Computed values

Formula & Symmetry & Functional & Remark & E$_{form}$ [eV per atom] & observed \\
\hline
Li$_{2}$NaRh$_{3}$Sn$_{3}$Zr$_{3}$ & #44 & MACE-MPA-0 (machine-learned potential) & - & -0.63 & - \\
HfInIrPd & #216 & r²SCAN & - & -0.73 & - \\
cubic S$_{2}$Ti & - & rSCAN & doubtful: it includes the strain energy of another functional's geometry & -1.50 & S2Ti (A (low-temperature solid), P-3m1): formation enthalpy -407.1 kJ/mol, or -1.4064 eV/atom (298 K) \\
Sn5Si3 & Cm & PBEsol & - & 0.13 & - \\